Calculated properties

Crystal	Space group	System	Functional	Remark	Result	measured
RuNiGaSi	Pmmm, #47	lattice fixed to that of RuNiGaAl	WC	-	calculated E_g 0.0 eV	-
Hf4AlB2Te	P-6m2	-	LAK	-	formation energy from the elements -0.5 eV/atom	-
MgZnZr2Rh2	Imma	-	DFT-PBEsol	-	mean atomic volume 17 Å³ per atom	-
AlB3PAs3	Pm, #6	-	GFN1-xTB (tight binding)	-	lowest zone-center optical phonon frequency (negative if imaginary) -77.66 cm-1	-
Ag4Al	C2/m, #12	-	DFT-PBEsol	-	D(E) averaged from about 0.2 eV below to about 0.2 eV above E_F 0.280 states/eV per atom; G_VRH 25.63 GPa; VRH Young's modulus 71.75 GPa; direction-averaged ω_p 8.247 eV; directionally averaged resistivity–mean free path product 9.186 10⁻¹⁶ Ω m²; Poisson's ratio ν_H in the Hill approximation 0.400	-
Co3PtMn4	Im-3m, #229	-	DFT-HSE06	doubtful	formation energy from the elements -0.3 eV/atom	-
Cd3Hg2S5	R3m, #160	-3% uniaxial deformation along [0001]	DFT-r2SCAN	-	calculated E_g (direct) 0.573 eV	-
CsRb2InBr4	P2/m, #10	-	DFT-PBEsol	doubtful	hole effective mass (harmonic mean over directions) 2.021 m0	-
Cu2SnSiO6	Pmm2, #25	lattice fixed to that of Cu2SnGeO6	rVV10	-	max. atomic spin moment m_s 0.624 μB	-
Mg3BeN2O	P4/mmm, #123	-	MACE-MPA-0+D3(BJ) (machine-learned potential)	-	K_0 160 GPa	-
NbCu	P4/mmm, #123	-	PET-OMat-S (machine-learned potential)	-	lowest zone-center optical phonon frequency (negative if imaginary) 159.4 cm-1	-
Zn6SeTe5	Pmm2, #25	-	DFT-PBEsol	-	K_0 52 GPa	-
In4GaAsSb4	R3m, #160	at a pressure of 4.5 GPa	PET-OMat-S (machine-learned potential)	-	lowest zone-center optical phonon frequency (negative if imaginary) 18.15 cm-1	-
dimagnesium silicate	P-3m1, #164	-	MACE-MPA-0 (machine-learned potential)	-	formation energy from the elements -2.9 eV/atom	Mg2SiO4 (forsterite, Pnma): formation enthalpy = -2177 kJ/mol, or -3.2236 eV/atom (298.15 K)
HgPb3Se3Te	R3m, #160	-	DFT-r2SCAN	-	lowest zone-center optical phonon frequency (negative if imaginary) 32.26 cm-1	-
CsKSb2SSe3	P1, #1	(001) in-plane biaxial strain of -2.25%	DFT-PBEsol	-	static dielectric constant κ 16	-